Calculated properties

HSE gives amorphous Sb24Ge5Se53.2Te17.8 (remark: a learned potential made the glass) a calculated E_gap (excl. tail states) of 1.744 eV.

r2SCAN + SOC predicts that Y3Co4Ga2 in C2/m, No. 12 has a magnetocrystalline anisotropy constant of 0.092 MJ/m³, a magnetocrystalline anisotropy energy of 0.024 meV per magnetic atom, an anisotropy field of 0.60 T, a magnetic hardness parameter of 0.88 and a BH_max limit of 30 kJ/m³.

r²SCAN predicts that Mg4AuGe in P4/mmm has an abs(C_Q) for Au of 94.5 MHz and a frequency of the uppermost Au NQR line of 47.3 MHz.

r²SCAN predicts that Li7TaO6 in R3, No. 146 has a u_rms of Li along c at 298 K of 0.109 Å, a square root of the mean-square displacement (MSD) of Li along an axis normal to c at 298 K of 0.104 Å, a u_rms of Ta along c at 298 K of 0.057 Å, a square root of the mean-square displacement (MSD) of Ta along an axis normal to c at 298 K of 0.061 Å, a u_rms of O along c at 298 K of 0.080 Å and a square root of the mean-square displacement (MSD) of O along an axis normal to c at 298 K of 0.078 Å.

r²SCAN gives PdPtCuGa in Pmmm, No. 47 a width of the hyperbolic frequency range of 0.00 eV.

r2SCAN + SOC gives Ba2MnO3 in C2/c, No. 15 a magnetocrystalline anisotropy constant of 0.0058 MJ/m³ and a magnetocrystalline anisotropy energy of 0.0039 meV per magnetic atom.

r2SCAN+rVV10 with HSE06 band edges gives Mn_{Mg} in Mg3Te2Se in Cc, No. 9 (4a site at x = 0.03, y = 0.42, z = 0.02, growth conditions giving the lowest defect formation energy) (remark: further charges may be stable) a defect formation energy ΔH_D,q (q = +2, E_F = E_V) of 0.40 eV, a defect formation energy ΔH_D,q (q = +1, E_F = E_V) of -0.10 eV and a defect formation energy ΔH_D,q (q = 0, E_F = E_V) of 0.14 eV.

r2SCAN + SOC gives CoCrSe3 in Cmc21, No. 36 a magnetocrystalline anisotropy constant of 0.54 MJ/m³, a magnetocrystalline anisotropy energy of 0.16 meV per magnetic atom, an anisotropy field of 2.5 T, a magnetic hardness parameter of 1.53 and a BH_max limit of 58 kJ/m³.

r²SCAN predicts that ordered Na0.5Li1.5US3 in C2/m, No. 12 has a net magnetic moment μ of 0.33 μB/atom.

r²SCAN predicts that LaMg4Pt2 in P42/mnm, No. 136 has a platinum electric field gradient (V_zz) of 19.1 ×10²¹ V/m² and an EFG asymmetry parameter η at the Pt site of 0.57.

r2SCAN+rVV10 predicts that C2H6N4O4PRb in Fdd2, No. 43 (at T = 300 K) has a frequency ω at which the normalized cumulative κ_L of 100 nm grains reaches 90% of 131 1/cm.

r2SCAN+rVV10 with HSE06 band edges predicts that the TaN(10-10) (P-62m)/SnSe2(0001) interface (remark: this method failed a lab check: a barrier's change between two metals on one substrate) has a Schottky barrier height for electrons of 0.20 eV and a Schottky barrier height for holes of 1.06 eV.

r2SCAN+rVV10 with HSE06 band edges predicts that S_{i} in ordered CdTe0.2S0.8 in I-4m2, No. 119 (optimal growth conditions for forming the defect) (remark: further charges may be stable) has a defect formation energy ΔH_D,q (q = +2, E_F = E_V) of 1.17 eV.

r²SCAN gives La4CoSb in P21/m, No. 11 a cobalt electric field gradient (V_zz) of -7.85 ×10²¹ V/m², an EFG asymmetry parameter η at the Co site of 0.66, an abs(C_Q) for Co of 79.8 MHz, a frequency of the uppermost Co NQR line of 16.3 MHz, an antimony electric field gradient (V_zz) of -6.32 ×10²¹ V/m² and an EFG asymmetry parameter η at the Sb site of 0.03.

r2SCAN+rVV10 predicts that AuSeO4 in P-1 (at 300 K) has a κ-weighted median phonon group velocity for transport along the most conductive direction of 1.5 km/s and a median τ of heat-carrying phonons along the κ_max direction of 4.5 ps.

r2SCAN with HSE06 band edges predicts that Nb_{Hf} in Li2HfO3 (lithium hafnate) in C2/c, No. 15 has a (+1/0) defect level above the top of the valence band of 4.43 eV, a (+1/0) defect level below the bottom of the conduction band of 1.59 eV, a (0/-1) defect level above the top of the valence band of 4.81 eV, a (0/-1) defect level below the bottom of the conduction band of 1.21 eV, a (-1/-2) defect level above the top of the valence band of 5.34 eV and a (-1/-2) defect level below the bottom of the conduction band of 0.68 eV.

r2SCAN + SOC gives AgSnAsTe3 in P21/m, No. 11 (remark: The undoped crystal's own electrons and holes change the coefficient by 10 μV/K or more up to 10¹⁹ per cm³ at 600 K and up to 10²⁰ at 900 K, and the second set's often at heavier doping and lower temperature too. Those values, of which some even have their sign reversed, hang on the gap, and on giving electrons and holes the same relaxation time. r2SCAN usually makes a gap too narrow. HSE06 gives these bands a gap of 0.53 eV) an intrinsic S at T = 300 K (DOS scattering model) of -80 μV/K.

r²SCAN predicts that antiperovskite Mn3PdN has a one-dimensional rms displacement of Mn atoms at 0 K of 0.043 Å, a one-dimensional rms displacement of Pd atoms at 0 K of 0.038 Å and a one-dimensional rms displacement of N atoms at 0 K of 0.053 Å.

r²SCAN gives an YAg/SiGe(110) stack an interfacial energy γ of -0.83 J/m².

r²SCAN gives Y3Pt4Si4 in Immm, No. 71 a platinum electric field gradient (V_zz) of -16.4 ×10²¹ V/m² and an EFG asymmetry parameter η at the Pt site of 0.07.

r2SCAN + SOC predicts that CsMnSbCl6 in P312 has a manganese orbital moment m_orb for S ∥ c of 0.005 μB and an orbital moment μ_L of Mn with magnetisation parallel to [1 −1 0] of 0.005 μB.

r²SCAN predicts that ordered FeSb1.5As0.5 in Pm, No. 6 has a Curie–Weiss θ of 39 K.

r2SCAN+rVV10 gives V2MoO8(010) covered by Zr5Al3C(0001) (remark: this method failed a lab check: work of separation) an interfacial work of separation of 3.45 J/m².

r2SCAN+rVV10 gives Pt3IrS8 in R-3m, No. 166 an iridium electric field gradient (V_zz) of 17.4 ×10²¹ V/m², an EFG asymmetry parameter η at the Ir site of 0.00, an abs(C_Q) for Ir of 343 MHz and a frequency of the uppermost Ir NQR line of 172 MHz.